Computed values

According to PBE+D3(BJ), Sn2S2SeTe (space group P3m1) (+2% biaxial strain in the (0001) plane) has a strain normal to the (0001) plane of -1.926 %.

According to PBEsol, rhombohedral ordered In0.4Ga0.6N (space group R3m) (-2.4% (0001) biaxial strain) has a strain normal to the (0001) plane of 1.271 %.

At the PBE level, dolomite-type MgCdC2O6 (-0.5% (0001) biaxial strain) shows a strain normal to the (0001) plane of 0.554 %.

According to PBEsol, B4 ZnO (-2.4% (0001) biaxial strain) has a strain normal to the (0001) plane of 2.365 %.

According to PBEsol, GaBP2 (space group P3m1) (-0.5% biaxial strain in the (0001) plane) has a strain normal to the (0001) plane of 0.140 %.

At the PBEsol level, Zn2AsI (space group R3m) (-1% biaxial strain in the (0001) plane) shows a strain normal to the (0001) plane of 0.589 %.

According to r2SCAN, IrCu6Al (space group R-3m) (-1% biaxial strain in the (0001) plane) has a strain normal to the (0001) plane of 0.770 %.

At the PBE level, WMoN2 (space group P-3m1) (+2% biaxial strain in the (0001) plane) shows a strain normal to the (0001) plane of -1.215 %.

At the PBEsol level, GeSb2Se4 (space group R-3m) (+0.75% biaxial strain in the (0001) plane) shows a strain normal to the (0001) plane of -1.169 %.

At the PBE+D3(BJ) level, rhombohedral Sb2S3 (space group R-3m) (-1.5% (0001) biaxial strain) (remark: doubtful) shows a strain normal to the (0001) plane of 1.681 %.

At the PBEsol level, rhombohedral Hf2Ti2CrC5 (space group R-3m) (-1% (0001) biaxial strain) shows a strain normal to the (0001) plane of 0.621 %.

According to r2SCAN+rVV10, trigonal Ge2Ga2Te5 (space group P-3m1) (+2% (0001) biaxial strain) has a strain normal to the (0001) plane of -2.021 %.

At the PBE level, rhombohedral La2FeAlO6 (space group R-3) (+1.5% (0001) biaxial strain) (remark: not the ground state) shows a strain normal to the (0001) plane of -0.914 %.

According to r2SCAN, Hf3CN2 (space group P6322) (+0.8% biaxial strain in the (0001) plane) has a strain normal to the (0001) plane of -0.245 %.

At the PBEsol level, trigonal Cd4Hg2SeTe5 (space group P3m1) (-1.2% (0001) biaxial strain) shows a strain normal to the (0001) plane of 1.020 %.

According to PBE, trigonal Au7In3Sn2Bi3 (space group P3m1) (-1% (0001) biaxial strain) has a strain normal to the (0001) plane of 1.930 %.